First-principles data

DFT-PBEsol gives an YZrAs(100) slab in P4/nmm, #129 (4.1 Å thin film) a work function Φ of 3.28 eV.
r²SCAN+D3(BJ) gives a neutral hafnium vacancy (next to 6 Se) in Hf₂Se₃Te in Cm, #8 (supercell of 36 atoms) an average outward relaxation of the first-neighbor shell around the defect of 0.086 Å and a maximum displacement of a host atom from its unrelaxed position of 0.223 Å.
BEEF-vdW predicts that a copper substitutional on zinc in SrLa₃Zn₂ in P4/mmm, #123 (site fraction 1/8) (remark: doubtful) has a net spin magnetization integrated over the cell of 0.011 μB.
r²SCAN+D3(BJ) gives a germanium substitutional on boron in bandylite (H₄CuBO₄Cl) (site fraction 1/4) a substitutional energy of 3.08 eV.
PET-OMat-S (machine-learned potential) gives Al substituting for Pt in Ca2PtSi in R3m (1 in 7) a substitutional energy of 1.72 eV.
HSE03 predicts that a CoAl(112̄0) slab in P3m1, #156 (5.3 Å thin film) (remark: doubtful) has a density of states N(E) averaged over approximately E_F ± 0.2 eV of 0.278 states/eV per atom and a near-E_F spin polarization of 13.90 %.
DFT-PBEsol predicts that a Ta₆WC₇(100) slab in C2/m, #12 (9.8 Å thin film) has a surface energy of 2.42 J/m^2.
DFT-r2SCAN predicts that a neutral cerium vacancy (21-fold site) in CeNiB₄ in I4/mmm, #139 (supercell of 24 atoms) has a density of states N(E) averaged over approximately E_F ± 0.4 eV of 0.952 states/eV per atom.